Simulation summary

We ran HSE06 on r²SCAN geometries on an In atom (with a share of the trapped electrons; neighbours O at 2.13, 2.15, 2.17 and 2.22 Å; nearest metal Ga at 2.74 Å; 5.53 Å from the defect) at interstitial H (charge -1; as a hydroxyl; nearest metals Ga at 2.5 Å, Ga at 2.7 Å, In at 2.7 Å, Zn at 2.7 Å and Ga at 2.8 Å) in amorphous InGaZnO4 (remark: such values missed their lab check, which had only other elements; a learned potential made the glass; it may ionize in a larger cell; metals trap two of the electrons, and in HSE06 such forms are almost never as stable as charge +1; includes a lasting rearrangement of the glass) and found that its ¹¹⁵In quadrupolar coupling constant C_Q is 313 MHz and its quadrupolar asymmetry parameter η_Q is 0.23.